Simulation summary

Crystal, Symmetry, Theory, Bulk modulus [GPa]
ZnCr₂O₆, "C2/m, monoclinic", r2SCAN+U, 53
NbMnFe, "Imma, orthorhombic", DFT (r2SCAN), 147
HfGa, "Cmcm, orthorhombic", DFT (r2SCAN), 133
VCr₄Ir₅, "P4/mmm, tetragonal", DFT (r2SCAN), 231
Mg₆RhAg₅, "Immm, orthorhombic", DFT (r2SCAN), 77
Ca5In2N4, Cmce, DFT (r2SCAN), 72
CoRh₇, "Fm3̄m, cubic", DFT (r2SCAN), 268
La₃TaO₇, "Cmmm, orthorhombic", DFT (r2SCAN), 148
Cu₃AsSe₂S₂, "Fmm2, orthorhombic", DFT (r2SCAN), 74
C25H28O4, P1, r2SCAN+rVV10, 13
Sr2Zn3Sn, Fmmm, DFT (r2SCAN), 39
Pt₂PdSn, "P4/mmm, tetragonal", DFT (r2SCAN), 204
ZrMnRh4Zn2, P4/mmm, DFT (r2SCAN), 187
Ca4Pt3Ag, R-3m, DFT (r2SCAN), 68
Ba₂(TeO₂)(TeO₃), "Pm, monoclinic", DFT (r2SCAN), 45
Ca₄Ag₃Ge, "R3̄m, rhombohedral", DFT (r2SCAN), 43
Hf₄AlP, "I422, tetragonal", DFT (r2SCAN), 139
Ca₄Bi₂Sb, "I4̄2d, tetragonal", r2SCAN+rVV10, 40
MnNi6Sb, P-6m2, DFT (r2SCAN), 179
Nb₂PdSe₂S₄, "C2/m, monoclinic", r2SCAN+rVV10, 44
La₅Ir₃, "P4/ncc, tetragonal", DFT (r2SCAN), 63
PtN₂Se₂, "C2/m, monoclinic", r2SCAN+rVV10, 22
Y₃PtAg₂In₃, "P6̄2m, hexagonal", DFT (r2SCAN), 87
ScGaS₂, "P6₃/mmc, hexagonal", DFT (r2SCAN), 51
ordered LaPt₂Ga₀.₅Al₀.₅, "P3̄m1, trigonal", DFT (r2SCAN), 110
SrRhGe₂, "Cmcm, orthorhombic", DFT (r2SCAN), 85
CsAgMgS₂, "Cmme, orthorhombic", r2SCAN+rVV10, 26
Sc4IrPd2Zn, R-3m, DFT (r2SCAN), 119
Ni₂Zn, "C2/m, monoclinic", DFT (r2SCAN), 184
KCoPO4·H2O, Pc, r2SCAN+U, 53
Ca₂Ti₇O₁₆, "R3̄, rhombohedral", DFT (r2SCAN), 209
CuBe, "Pm3̄m, cubic", DFT (r2SCAN), 156